First-principles data

tetragonal H4IP (P4/nmm) was studied in rVV10, where its calculated widest band gap in the vicinity of the Fermi level equals 3.592 eV and its calculated energy gap between occupied and unoccupied states equals 3.592 eV. Within optB86b-vdW, Br at the S position (Br_{S}) in tetragonal SZr (P4/nmm) (1 in every 16 substituted) is found to have a D(E) averaged from about 0.4 eV below to about 0.4 eV above E_F of 0.598 states/eV per atom. A neutral Fe-on-Mn antisite (Fe_{Mn}) (next to 2 Cr, 4 Fe and 6 Mn) in tetragonal CrFe2Mn5 (I4/mmm) (calculated in a cell of 32 atoms) was studied in r²SCAN (remark: doubtful), where its spin polarization near the Fermi level equals -36.78 %, its total spin magnetic moment of the cell equals 73.01 μB and its maximum local spin moment equals 3.591 μB. Pd3Pt3CoAl2 (Cm) was studied in r²SCAN, where its mass density equals 13.11 g/cm3, its average distance from each atom to its closest neighbor equals 2.564 Å, its average distance d_avg from Pd to the 12 nearest atoms equals 2.769 Å and its average distance d_avg from Pt to the 12 nearest atoms equals 2.769 Å. Within r²SCAN+SOC, Nb5Te4 (I4/m) is found to have a D(E) averaged from about 0.4 eV below to about 0.4 eV above E_F of 0.605 states/eV per atom. A (110) slab of tetragonal Rh3Sc2Ti (P4/mmm) (8.8 Å thick layer) was studied in GGA-PBEsol, where its work function equals 4.1 eV. A neutral Mg-on-Ni antisite (Mg_{Ni}) in rhombohedral Cu2Mg4Ni (R-3m) (28-atom cell, chemical potentials of the pure elements) was studied in HSE (remark: doubtful: it includes the strain energy of another functional's geometry), where its energy of formation equals 0.8 eV. Within PET-MAD-S 1.6 (machine-learned potential), cubic CdHg3Se4 (P-43m) is found to have a V/N of 30 Å^3/atom. A (11-20) slab of rhombohedral MgN2V (R-3m) (8.7 Å thick layer) was studied in r²SCAN+D3(BJ)-ATM, where its net magnetization equals 0.2 Bohr magnetons per atom. A (010) slab of monoclinic As3Ga2In2Sb (Cm) (10.6 Å thick layer) was studied in HSEsol, where its calculated band gap E_g equals 1.2 eV. Within HISS, Ti at the Zn position (Ti_{Zn}) in kesterite-type Cu2GeS4Zn (1 in every 4 substituted) is found to have a calculated energy gap between occupied and unoccupied states of 1.634 eV, a total spin magnetic moment of the cell of 2 μB and a maximum local spin moment of 1.486 μB. Within r²SCAN, a (010) slab of monoclinic C3Ti2V2 (C2/m) (6.0 Å thick layer) is found to have a net magnetization of 0.2 Bohr magnetons per atom. The (100) surface of YGeS (I4/mmm) (5.6 Å film) was studied in r²SCAN (remark: doubtful), where its D(E) averaged from about 0.2 eV below to about 0.2 eV above E_F equals 0.356 states/eV per atom. Within LDA, a neutral S vacancy (V_{S}) (site 1 of 5) in monoclinic Mg2S5SeZn4 (Cm) (calculated in a cell of 36 atoms) is found to have a calculated widest band gap in the vicinity of the Fermi level of 2.146 eV and a calculated energy gap between occupied and unoccupied states of 2.146 eV. Within r²SCAN, a (11-20) slab of rhombohedral CaCu2Si (R-3m) (4.1 Å thick layer) is found to have an average distance from each atom to its closest neighbor of 2.475 Å, a film thickness measured between the outermost atomic centers of 2.072 Å and a closest atom–atom distance of 2.342 Å. Within AM05, Mg5Zr3Ta (Imm2) (remark: doubtful: it includes the strain energy of another functional's geometry) is found to have a formation energy from the elements of 0.1 eV/atom.